{"compound": "Mo2S3Te", "space_group": "P2/m", "system": "2D form, 2-layer stack", "method": "HSE06+D3", "ionization energy [eV]": 4.8}
{"compound": "Cl6K2Pu", "space_group": "C2/m", "system": "(0 0 1) face, 12.0 Å slab", "method": "HSE06", "remark": "doubtful: the cells may differ in a second way, such as a distortion that only some of them made, so their differences needn't come from the stated change", "ionization energy [eV]": 7.9}